{"formula": "a-ZnSnO₃", "case": "reaction Zn-O + NH3 → Zn-NH2 + H-O of one molecule with one Zn-O bond, one reaction site selected for a low transition state, bond length 2.01 Å, 4 O on the attacked Zn, 2 Sn and 1 Zn on the leaving O, angles to that bond at O of 98° and 132°", "xc": "PBE0-D3(BJ) on r2SCAN+rVV10 geometries", "remark": "a learned potential made the glass; a higher saddle may lie on the way", "calculated gap of the cell at Γ (at the transition state) [eV]": 3.02}